## PdTi8Si2Sb4 [C2]
MS-B86bl results
density of states within about 0.4 eV of the Fermi level: 0.838 states/eV per atom

## SnSc2S4 [P4/mmm], N_S defect (next to 4 Sc and 2 Sn), N doping level: 25%
DFT-PBEsol results
density of states within about 0.4 eV of the Fermi level: 0.130 states/eV per atom

## BiGaNi2Hf2 [I-42d], (010) surface, 8.5 Å thick film
r²SCAN+rVV10 results
electron affinity: 4.09 eV

## Ti4AuZnC2 [P-6m2], (11-20) surface, 4.5 Å film
r²SCAN+SOC results
work function: 3.56 eV